Q: What does r2SCAN-D4//ωB97X-D3(BJ) give for the gas-phase dissociative ionization e⁻ + Al(MeCp)Me2 → Al(MeCp)Me + CH3⁺ + 2 e⁻ (remark: not checked against measurements)?
A: The thermodynamic threshold energy at 0 K is 13.17 eV.

Task: estimate the ωB97M-V//ωB97X-D3(BJ) result for the gas-phase dissociation Mo(C2H4)(CO)4⁺ → Mo(C2H4)(CO)3⁺ + CO (remark: not checked against measurements; far from the other functionals).
Answer: D(0 K) 1.34 eV

Q: What does r²SCAN give for polar orthorhombic (Pca21) HfO2 with Al on 12.5% of the cation sites, Ti on 6.25% of the cation sites and compensating vacancies on 3.12% of the O sites (stress-free, one quasi-random Hf26Al4Ti2O62 cell) (remark: not checked against measurements; the polar phase is strongly distorted)?
A: The a-axis length is 5.245 Å, the unit-cell edge b is 4.962 Å and the c-axis lattice parameter is 5.040 Å.

Q: What does harmonic transition-state theory on rev-vdW-DF2 give for the dissociation of CH3CH2CH* into CH3CH2C* and H* on the Si-terminated TiSi(210) surface (lattice parameters b < c < a) (remark: this method missed its lab check on barriers)?
A: The lg(k_fwd/s⁻¹) at 200 °C is 4.8, the lg(k_fwd/s⁻¹) at 300 °C is 6.3, the lg(k_fwd/s⁻¹) at 400 °C is 7.4 and the log10 kb (s⁻¹ per site, unit coverages) at 300 °C is 8.8.

Task: estimate the ωB97M-V//ωB97X-D3(BJ) result for the dipolar dissociation (DD) channel e⁻ + MoCl3Br → Br⁻ + [MoCl3]⁺ + e⁻ (gas phase) (remark: not checked against measurements).
Answer: thermodynamic threshold energy at 0 K 8.49 eV

Q: What does r²SCAN give for F on O's site in amorphous In-Ga-Zn oxide (In:Ga:Zn = 2:1:1) (at an O site originally bonded to Ga at 1.86 Å, Ga at 1.88 Å, Zn at 2.10 Å, In at 2.14 Å) (remark: a learned potential made the glass; not checked against measurements; one site in one model; in a larger cell the conduction band may take its electrons; includes a lasting rearrangement of the glass)?
A: The transition level (+/-) below Ec is -1.75 eV.

Q: What does r2SCAN+rVV10 give for lanthanum-doped wurtzite Al0.75Sc0.25N (8.33% of cation sites) (σ = 0, Al32Sc12La4N48 SQS (one configuration), homogeneous P reversal, wurtzite → h-BN-like → inverted wurtzite) (remark: not checked against measurements)?
A: The ΔEsw (switching barrier) is 182.1 meV per formula unit, the energy of the switched state relative to the initial state, with the dopant sites unchanged is 23.3 meV per formula unit and the spontaneous polarization Ps (half the switched charge along c) is 110.8 μC cm⁻².

Q: What does r2SCAN on r2SCAN+rVV10 geometries give for a C atom (bonded to H, 2 C and Ga; one of 3 alike) of gaseous triisopropylgallium (Ga(iPr)3) (isolated molecule)?
A: The ground-state QTAIM charge of C is -0.23 e and the C Bader charge (core-hole state, incl. hole charge) is -1.12 e.

Task: estimate the r2SCAN-D4/SMD//B3LYP-D4 result for the aqueous cleavage of the Si-O bond of Si(OH)2-O in the ring Si(OH)2O(SiH2O)4 (a cluster model of SiO2) by water (helped by H3PO4) (3 further explicit waters, etchant at 1 mol/L, associative path) (remark: this method missed its lab check).
Answer: Gibbs free energy barrier at 25 °C (largest rise from the reactants or any preceding minimum) 82.2 kJ/mol and base-10 logarithm of the per-bond Eyring rate in s⁻¹ at 25 °C and an etchant concentration of 1 mol L⁻¹ -1.6

Q: What does transition-state theory on r2SCAN+rVV10 give for the reaction O-H* + Ta(NtBu)(NMe2)3 → O-Ta(NtBu)(NMe2)2* + HNMe2 (Ta(NtBu)(NMe2)3 = (tert-butylimido)tris(dimethylamido)tantalum) at a full inhibitor layer of (dimethylamino)trimethylsilane (bound by SiMe3(NMe2) + H* → SiC3H9* + C2H7N; 0.7 per nm²) on methylated amorphous SiO2 as a model for SiOCH, with 2.8 Si–CH3 nm⁻² and 1.4 OH nm⁻² (surface cell area 1.45 nm², p = 10 Pa) (remark: not checked against measurements; one patch of a glass that a learned potential made; the slab may have a lower form; with estimated vibrations)?
A: The base-10 logarithm of the per-site net rate in s⁻¹ at 150 °C, assuming no competing reactions is -0.1, the base-10 logarithm of the per-site net rate in s⁻¹ at 250 °C, assuming no competing reactions is -0.7 and the base-10 logarithm of the per-site net rate in s⁻¹ at 350 °C, assuming no competing reactions is -1.1.

Task: estimate the PBEsol result for Mg replacing Si at the (011) twin boundary of C54-type TiSi2 (solute loading 0.88 atoms nm⁻², a the shortest axis, c the longest) (remark: not checked against measurements; the solute's site lies off the boundary plane).
Answer: most-stable-site segregation energy, bulk TiSi2 same-site reference, negative when bound -0.01 eV

Q: What does ωB97M-V//r2SCAN+rVV10 give for SiH2(NMe2)2 adsorbed on fluorinated α-Al2O3(0001), with 15.3 bridging F per nm² (not dissociated, surface concentration 0.73E14 cm-2) (remark: not checked against measurements)?
A: The E_ads (negative for stable adsorption) is -0.46 eV.

Task: estimate the r²SCAN result for one impact of a neutral 4 eV Xe atom on Pt(111) without adsorbates (configuration of maximum force on the projectile, approach at 45° from perpendicular, extrapolated incoming path passing two first-layer Pt atoms at 1.40 and 1.12 Å, target temperature 0 K) (remark: not checked against measurements; one trajectory, not a mean).
Answer: potential energy relative to the slab at rest and the projectile at infinity 1.65 eV

Q: What does rev-vdW-DF2 give for H2O adsorbed on Si-terminated PtSi(011) (axes b < a < c) (remark: this method missed its lab check)?
A: The adsorption energy (negative values indicate binding) is -0.53 eV.

Q: What does r2SCAN+rVV10 give for a free-standing (111) film of 5 cation layers cut from monoclinic (P21/c) ZrO2 (with 1 H2O taken up on each face per 49 Å² cell) (remark: not checked against measurements)?
A: The in-plane surface stress τ in the direction of the 7.33 Å cell vector (positive in tension) is 4.09 N/m, the in-plane surface stress normal to the 7.33 Å lattice vector (positive = tensile) is 1.22 N/m and the magnitude of the shear component of the surface stress along the 7.33 Å axis is 0.75 N/m.

Q: What does harmonic transition-state theory on RPBE//rev-vdW-DF2 give for the splitting of adsorbed Ta(NH3)I into adsorbed Ta(NH3) and one iodine adatom on the nitrogen-terminated (10-11) plane of epsilon-phase TaN?
A: The lg(k_fwd/s⁻¹) at 200 °C is 8.8, the lg(k_fwd/s⁻¹) at 300 °C is 9.5, the lg(k_fwd/s⁻¹) at 400 °C is 9.9 and the log10 kb (s⁻¹ per site, unit coverages) at 300 °C is 9.9.

Q: What does r2SCAN + T-matrix and Boltzmann transport give for the Ga_C defect in 4H-SiC [P63mc] (polytype 4H, C h-site, defect charge +1, spin 2S = 2, no carrier-phonon scattering, N_def = 1×10²⁰ cm⁻³, orientational average) (remark: this method missed its lab check on dopants that give free carriers; leaves out scattering by the defect's spin or reorientation)?
A: The lattice thermal conductivity at room temperature with defect scattering from the mass difference only is 206 W/mK.

Q: What does PBEsol ΔSCF on r2SCAN+rVV10 geometries give for a surface Al atom (bonded to 9 Al, and to Mo of the adsorbate; 0.3 Å below the adsorbate-free surface's top heavy atom) beside the adsorbed product of the step MoF6 → MoF5* + F* on uncovered (111) face of aluminum (surface coverage 0.91 nm⁻²) (remark: its lab check passed, but had no case like this; the product may have lower forms)?
A: The EB(Al 2p3/2) (EF = 0, calibrated to one experimental line) is 72.21 eV and the Al 2p3/2 relative binding energy (substrate line set to zero) is -0.43 eV.

Q: What does r2SCAN with semicore states give for an O atom (bonded to 3 In at 2.09 to 2.15 Å) in In-Ga-O in the amorphous phase (In:Ga at. ratio 2:1) (sample 1, generated by quenching, no defect introduced) (remark: such values missed their lab check; a learned potential made the glass)?
A: The oxygen-17 quadrupolar coupling C_Q is 5.03 MHz.

Task: estimate the PBEsol on r2SCAN geometries result for an extra Sn atom in amorphous Ti42C17N41 (relaxed from the largest voids, mean over sites) (remark: the same calculation in r2SCAN missed its lab check; a learned potential made the glass; some hops end in hardly any well; the glass settled further at some sites; single hops understate the barrier to diffusion).
Answer: energy barrier of the most facile single hop 1.47 eV and dissolution energy at the saddle point of the lowest-barrier hop, relative to bulk Sn 2.23 eV

Task: estimate the HSE06 result for the B_As defect in CuAu-ordered Ga0.5Al0.5As [P-4m2] (ordered alloy) (remark: may be too deep).
Answer: acceptor level (0/-) above Ev 0.27 eV, acceptor level (0/-) below Ec 1.57 eV, double acceptor level (-/2-) above Ev 0.56 eV and double acceptor level (-/2-) below Ec 1.29 eV

Q: What does ωB97M-V/SMD//B3LYP-D4 give for the wet-etch step in which HF and H3O⁺ in water jointly break the Si-O bond of the SiO2 cluster model SiF3-OSiF3 (associative route in 1 M pre-associated etchant with 3 extra explicit solvent waters) (remark: this method missed its lab check)?
A: The ΔG(separated reactants → reactant complex) at 25 °C is 31.9 kJ/mol, the G(first intermediate, adduct) − G(separated reactants) at 25 °C is 13.5 kJ/mol, the G_rel(TS2) at 25 °C (Si–O bond making, isolated reactants = 0) is 25.1 kJ/mol, the Gibbs free energy change from the separated reactants to the second intermediate, an adduct, at 25 °C is 14.8 kJ/mol, the ΔG(TS3, H transfer) vs. separated reactants at 25 °C is 30.0 kJ/mol and the G_rel of the 3rd intermediate (adduct, T = 25 °C, zero at isolated reactants) is 21.5 kJ/mol.

Q: What does r²SCAN give for an In atom (bonded to 5 O and 1 H; to 5 O without the defect; 1.84 Å from the defect) at interstitial H (charge -1; as H on metal; nearest metals Zn at 1.7 Å, In at 1.8 Å, Ga at 3.0 Å, Zn at 3.0 Å and Ga at 3.5 Å) in amorphous InGaZnO4 cooled from the melt at 270 K/ps (remark: not checked against measurements; a learned potential made the glass; usually not the lowest form at this charge; without the cell's charged background, about 0.2 eV higher per unit of positive charge; with the core hole its sign may differ)?
A: The initial-state contribution to the In 1s binding energy shift from the average over In atoms in the defect-free film is 0.07 eV and the In 1s binding energy shift without final-state effects, relative to the same atom in the absence of the defect is -0.23 eV.

Task: estimate the transition-state theory on HSE06-D3(BJ)//r2SCAN+rVV10 result for the reaction AsH3(g) → AsH2* + H* (dissociative adsorption; AsH2 goes to the Al atom and H to the As atom) at two bonded surface atoms (bare Al and bare As) on AlAs(110) surface without adsorbates (1.36 nm² slab cell) (remark: r2SCAN+rVV10 missed its lab check on barriers; a higher saddle may lie on the way).
Answer: log₁₀ of the rate of crossing the barrier from the gas, per free site, in s⁻¹, at p = 1 Torr and T = 400 °C 1.1, log₁₀ of the rate of crossing the barrier from the gas, per free site, in s⁻¹, at p = 1 Torr and T = 550 °C 1.5, log₁₀ of the rate of crossing the barrier from the gas, per free site, in s⁻¹, at p = 1 Torr and T = 700 °C 1.7, log k (base 10, s⁻¹) referenced to the adsorbed state, T = 400 °C 4.4, log k (base 10, s⁻¹) referenced to the adsorbed state, T = 550 °C 5.9 and log k (base 10, s⁻¹) referenced to the adsorbed state, T = 700 °C 7.0